PBEsol run on zinc indium selenide, Li_{Zn} in a sheet, 1 out of 4 (remark: doubtful: the moment doesn't fit the electron count, so bands are partly filled on this k-mesh) finished: M_tot per cell = 0.723 μB, highest spin moment of any atom = 0.124 μB
SevenNet-l3i5 (machine-learned potential) run on barium titanium lead oxide (Ba₃Ti₂PbO₉) (P3̄m1), F_{O} (next to 2 Ti), 1 out of 18 finished: substitutional energy = -1.80 eV
HISS run on Ba2AlTe4 (P21/m), neutral Ba vacancy (9-fold site), 28-atom cell (remark: doubtful) finished: D(E) averaged from about 0.4 eV below to about 0.4 eV above EF = 0.005 states/eV per atom
r2SCAN run on Ti2RuRh (Fm-3m), (110) surface, 10.8 Å film finished: D(E) averaged from about 0.2 eV below to about 0.2 eV above EF = 0.608 states/eV per atom
HSE06 run on Ga₂In₄P₅As (Pm) finished: calculated widest band gap in the vicinity of the Fermi level = 1.313 eV, calculated HOMO-LUMO energy gap ΔEHL = 1.313 eV
r2SCAN run on (100) intermetallic Y₂ScIn₂ surface (P4/mbm), 3.9 Å thick layer finished: calculated band gap = 0.00 eV
AM05 run on Zn₂Al₁₀Ga₃P₆As₉ (Cm), pair in the far arrangement finished: calculated widest band gap in the vicinity of the Fermi level = 1.382 eV, calculated HOMO-LUMO energy gap ΔEHL = 0.000 eV
PBEsol run on ZnPb₃STe₃ (Amm2) (remark: doubtful) finished: harmonic mean of the directional hole effective masses = 0.279 m₀
optB88-vdW run on bcc elemental chromium finished: D(E) averaged from about 0.4 eV below to about 0.4 eV above EF = 0.787 states/eV per atom
r2SCAN run on (101) intermetallic Zr₃Au₂In surface (P4/mmm), 12.0 Å thick layer finished: work function φ = 3.87 eV
HSE06 run on (101̄0) intermetallic AuAg surface (P3̄m1), 9.9 Å thick layer finished: D(E) averaged from about 0.2 eV below to about 0.2 eV above EF = 0.267 states/eV per atom
r2SCAN run on Ca3Pd2As4 (C2/m), (001) surface, 16.1 Å film finished: work function φ = 4.24 eV
HSEsol run on MoTi₂Ge₂Si₄, film, in (001) orientation,, thickness: approx. 13 Å, indexing: ordered cell finished: work function φ = 3.75 eV
r2SCAN+rVV10 run on hafnium cobalt silicide (HfCo₆Si₆) (P6/mmm), (101̄1) slab, 7.3 Å thick layer finished: specific surface energy = 2.46 J/m2
PBEsol+DMFT run on ScFe2Pt9 (P4/mmm), neutral Pt vacancy (site 3 of 4), 24-atom cell (remark: not the ground state) finished: largest long-lived d-shell local moment in the paramagnetic state = 2.936 μB, max. d-shell μ_inst = 3.066 μB
LDA run on In2Ga2P3As (Pm), neutral In-on-Ga antisite (site 2 of 4), 32-atom cell, from the pure elements (remark: doubtful: it includes the strain energy of another functional's geometry) finished: formation energy E_f = 0.21 eV